[rev-vdW-DF2] C₅Si₃ [Cm], free-standing 2D crystal, 2 monolayers (remark: doubtful): electron affinity χ = 4.40 eV
[GGA-PBEsol] ScNbSi2 [Pmn21], (100) surface, 5.5 Å film: surface formation energy = 1.99 J/m2
[PET-OMat-S (machine-learned potential)] TaWMo [Fmm2], (110) surface, 3.9 Å film: surface formation energy = 2.95 J/m2
[GGA-PBE] Al₂GaInP₄ [Pm], point defect Pb_In, on 1 of 4 sublattice sites: cell parameter a = 6.921 Å, b = 3.972 Å, c-axis lattice parameter = 6.910 Å, average nearest-neighbor distance at the 4-coordinate dopant site = 2.651 Å, relative change in volume per atom = 1.176 %